First-principles data

1. m-HfO₂, complex of a lanthanum-for-hafnium substitution and a silicon-for-hafnium substitution, charge 0, spin 1/2, about C1 symmetry, nucleus: Hf with 7 O at 2.01 to 2.27 Å, 2.14 Å from the atom with the most spin: DD-PBE0 on HSE06 geometries (remark: a lower, rearranged state exists; the isotropic part lacks core polarization) ¹⁷⁷Hf isotropic hyperfine parameter a_iso -19.8 MHz, ¹⁷⁷Hf anisotropic hyperfine parameter b (A∥ = a + 2b) 0.77 MHz